{"formula": "cubic NaBaHgSb", "sg": "F-43m, no. 216", "case": "neutral vacant Hg site, supercell size: 32 atoms, reference: pure elements", "xc": "r2SCAN+rVV10", "remark": "doubtful: it includes the strain energy of another functional's geometry", "E_form [eV]": 0.36}
{"formula": "RbZn4P3", "sg": "R-3m", "case": "neutral P vacancy (4-fold site), 32-atom cell, from the pure elements", "xc": "MACE-MPA-0 (machine-learned potential)", "E_form [eV]": 1.53}
{"formula": "rhombohedral SrAg2Zn", "sg": "R-3m, no. 166", "case": "neutral vacant Zn site, supercell size: 32 atoms, reference: pure elements", "xc": "PBEsol", "remark": "doubtful", "E_form [eV]": 1.16}
{"formula": "MgZr2In", "sg": "I4/mmm", "case": "neutral N interstitial, 32-atom cell, from the pure elements", "xc": "r2SCAN", "E_form [eV]": -2.62}
{"formula": "trigonal Zr3Ni4Si2", "sg": "P31m, no. 157", "case": "neutral Ni antisite on the Zr site, supercell size: 27 atoms, reference: pure elements", "xc": "r2SCAN", "E_form [eV]": 2.23}
{"formula": "tetragonal Ru2NiAl2", "sg": "I4mm, no. 107", "case": "neutral vacant Al site (8-fold site), supercell size: 25 atoms, reference: pure elements", "xc": "PET-OMat-S (machine-learned potential)", "E_form [eV]": 3.62}
{"formula": "orthorhombic V4Cr3Ru", "sg": "Pmmm, no. 47", "case": "neutral O in an interstitial position, supercell size: 32 atoms, reference: pure elements", "xc": "HSE06", "remark": "doubtful: it includes the strain energy of another functional's geometry", "E_form [eV]": -2.75}
{"formula": "monoclinic LaY5As6", "sg": "C2/m, no. 12", "case": "neutral La antisite on the Y site (site 3 of 3), supercell size: 36 atoms, reference: pure elements", "xc": "PBEsol", "E_form [eV]": 0.28}
{"formula": "cubic CuIn4AlO8", "sg": "F-43m, no. 216", "case": "neutral H in an interstitial position, supercell size: 28 atoms, reference: pure elements", "xc": "PBEsol", "E_form [eV]": 0.07}
{"formula": "monoclinic CoNi4Si10", "sg": "C2/m, no. 12", "case": "neutral Co antisite on the Si site (site 1 of 5), supercell size: 45 atoms, reference: pure elements", "xc": "HSE06", "remark": "doubtful: it includes the strain energy of another functional's geometry", "E_form [eV]": 0.65}
{"formula": "tetragonal Pd12AuSn3", "sg": "P4/mmm, no. 123", "case": "neutral vacant Pd site (site 3 of 5), supercell size: 32 atoms, reference: pure elements", "xc": "MACE-MPA-0 (machine-learned potential)", "E_form [eV]": 1.01}
{"formula": "orthorhombic SrCaCuGe2Si", "sg": "Fmmm, no. 69", "case": "neutral Ca antisite on the Sr site, supercell size: 24 atoms, reference: pure elements", "xc": "HSE06", "remark": "doubtful: it includes the strain energy of another functional's geometry", "E_form [eV]": 0.08}